Calculated properties

crystal & symmetry & case & method & remark & result \\
\hline
indium phosphide & - & Mg–P complex (Mg_In–P_In), charge +1, Cs symmetry, local vibrational mode: the 11th highest of 12 found about its light atoms, in a phonon gap & r2SCAN meta-GGA & its lab check passed, but had no case like this; further local modes may be missing & change in harmonic vibrational wavenumber when magnesium-26 replaces magnesium-24 in the defect center -0.2 cm⁻¹ \\
zinc-blende ZnSe & F-43m & N on Se's site next to a vacancy of Se, charge +1, Cs symmetry, local vibrational mode: the 3rd highest of 4, mainly a stretch of Zn-N & r2SCAN meta-GGA & the structure may be metastable in r2SCAN & Δω_harm (¹⁴N → ¹⁵N at the defect N) -15.4 cm⁻¹ \\
θ-alumina & - & Ga–H complex (Ga_Al–H_i), charge -1, C1 symmetry, local vibrational mode: the 2nd highest of 3 & r2SCAN meta-GGA & - & harmonic frequency shift on replacing the defect's hydrogen with deuterium -512.3 cm⁻¹; H/D wavenumber ratio in the harmonic approximation on deuteration of the defect 1.393 \\
hexagonal germanium dioxide & - & N–P complex (N_O–P_Ge), charge 0, C1 symmetry, local vibrational mode: the 3rd highest of 7, shared by the defect's P and N, in a phonon gap & r2SCAN meta-GGA & its lab check passed, but had no case like this & Δω_harm (¹⁴N → ¹⁵N at the defect N) -8.3 cm⁻¹ \\
gallium nitride & - & B–N complex (B_Ga–N_i), charge 0, Cs symmetry, local vibrational mode: the 9th highest of 10, in a phonon gap & r2SCAN meta-GGA & its lab check passed, but had no case like this & Δω_harm (¹⁴N → ¹⁵N at the defect N) -1.5 cm⁻¹; ¹¹B→¹⁰B isotope shift of the harmonic frequency for the defect's B atom 2.3 cm⁻¹; isotopic shift in harmonic frequency on replacing ¹⁴N with ¹⁵N at a site 1.66 Å from the defect's B -5.2 cm⁻¹ \\
4H-silicon carbide & - & Mg–Ti complex (Mg_Si–Ti_Si), 4H polytype, charge 0, C1 symmetry, local vibrational mode: the 4th highest of 4, mostly of atoms other than the defect's Mg, in a phonon gap & r2SCAN meta-GGA & its lab check passed, but had no case like this; the ground state's spin is unsure & change in harmonic vibrational wavenumber when magnesium-26 replaces magnesium-24 in the defect center -0.6 cm⁻¹ \\
gallium phosphide & - & N–O complex (N_P–O_P), charge +1, Cs symmetry, local vibrational mode: the highest of 6, mainly a stretch of Ga-N & r2SCAN meta-GGA & - & Δω_harm (¹⁴N → ¹⁵N at the defect N) -16.9 cm⁻¹ \\
cubic scandium oxide & Ia-3 & N–vacancy complex (N_O–Vac_Sc), charge +1, C1 symmetry, local vibrational mode: the highest of 2 & r2SCAN meta-GGA & its lab check passed, but had no case like this & Δω_harm (¹⁴N → ¹⁵N at the defect N) -19.5 cm⁻¹ \\
bixbyite yttrium oxide & - & Al–Si complex (Al_Y–Si_Y), charge +1, C1 symmetry, local vibrational mode: the 3rd highest of 5, mainly a stretch of O-Si & r2SCAN meta-GGA & its lab check passed, but had no case like this & isotopic shift Δν in the harmonic approximation (³⁰Si relative to ²⁸Si at the Si atom of the defect) -8.5 cm⁻¹; Δω_harm (¹⁶O → ¹⁸O at an O site 1.69 Å from the defect Si) -20.3 cm⁻¹ \\
zinc oxide & - & Li–Li complex (Li_Zn–Li_i), charge 0, Cs symmetry, local vibrational mode: the 2nd highest of 8, shared by the defect's Li and Li & r2SCAN meta-GGA & its lab check passed, but had no case like this; the structure may be metastable in r2SCAN & harmonic wave-number shift on replacing ⁷Li by ⁶Li at both of the defect's Li 31.4 cm⁻¹ \\
bixbyite indium oxide & Ia-3 & Si–O complex (Si_In–O_i), charge -1, C1 symmetry, local vibrational mode: the 4th highest of 6 found about its light atoms, mainly a stretch of O-Si & r2SCAN meta-GGA & its lab check passed, but had no case like this; further local modes may be missing & isotopic shift Δν in the harmonic approximation (³⁰Si relative to ²⁸Si at the Si atom of the defect) -4.2 cm⁻¹; Δω_harm (¹⁶O → ¹⁸O at an O site 1.66 Å from the defect Si) -25.9 cm⁻¹ \\
aluminum arsenide & - & C–Te complex (C_As–Te_As), charge 0, Cs symmetry, local vibrational mode: the 3rd highest of 13 found about its light atoms, mainly a stretch of Al-C & r2SCAN meta-GGA & further local modes may be missing & harmonic isotope shift ν(¹³C) − ν(¹²C) for substitution of the defect C atom -19.5 cm⁻¹ \\
gallium arsenide & - & B–H complex (B_Ga–H_i), charge +1, Cs symmetry, local vibrational mode: the 3rd highest of 6 & r2SCAN meta-GGA & the structure may be metastable in r2SCAN & ¹¹B→¹⁰B isotope shift of the harmonic frequency for the defect's B atom 23.8 cm⁻¹ \\
A-type lanthanum oxide & - & vacancy–H complex (Vac_La–H_i), charge -2, C1 but nearly Cs symmetry, local vibrational mode: the highest of 3, mainly a stretch of O-H & r2SCAN meta-GGA & - & harmonic frequency shift on replacing the defect's hydrogen with deuterium -1014.5 cm⁻¹; H/D wavenumber ratio in the harmonic approximation on deuteration of the defect 1.374; Δω_harm (¹⁶O → ¹⁸O at an O site 0.97 Å from the defect H) -12.1 cm⁻¹ \\